Computed values

At the r²SCAN with HSE06 band edges level, Nb3Pd on amorphous SiO2 (remark: a learned potential made the glass; doubtful) shows a Schottky barrier Φp of 4.94 eV.

According to r²SCAN with HSE06 band edges, NiZr/amorphous Al₂O₃ (remark: a learned potential made the glass; doubtful) has a Schottky barrier Φp of 4.62 eV.

At the r²SCAN with HSE06 band edges level, Cu₃Ag/amorphous ZrO₂ (remark: a learned potential made the glass; doubtful) shows a Schottky barrier Φp of 3.86 eV.

According to r²SCAN with HSE06 band edges, Ti₃Sn/amorphous SiO₂ (remark: a learned potential made the glass; doubtful) has a Schottky barrier Φp of 5.13 eV.

At the r²SCAN with hybrid band edges level, the 4H-SiC/amorphous BeO interface (remark: a learned potential made the glass) shows a valence-band offset ΔEv (hole barrier) of 2.67 eV.

According to r²SCAN with HSE06 band edges, MoSb on amorphous SiO2 (remark: a learned potential made the glass; doubtful) has a Schottky barrier Φp of 4.79 eV.

According to r²SCAN with HSE06 band edges, Al₃Ta/amorphous HfO₂ (remark: a learned potential made the glass; doubtful) has a Schottky barrier Φp of 4.30 eV.

According to r²SCAN with HSE06 band edges, IrY/amorphous Al₂O₃ (remark: a learned potential made the glass; doubtful) has a Schottky barrier Φp of 4.86 eV.

At the r²SCAN with HSE06 band edges level, Tc₃Ti/amorphous Al₂O₃ (remark: a learned potential made the glass; doubtful) shows a Schottky barrier Φp of 4.21 eV.

At the r²SCAN+rVV10 with HSE06 band edges level, a Cu3Au-type HfIr₃(100) contact to cubic PbSe(100) (remark: this method failed a lab check: a barrier's change between two metals on one substrate) shows a Schottky barrier Φp of 0.347 eV.

According to r²SCAN with HSE06 band edges, MoTa/amorphous ZrO₂ (remark: a learned potential made the glass; doubtful) has a Schottky barrier Φp of 3.96 eV.

At the r²SCAN with HSE06 band edges level, NiSc/amorphous SiO₂ (remark: a learned potential made the glass; doubtful) shows a Schottky barrier Φp of 5.88 eV.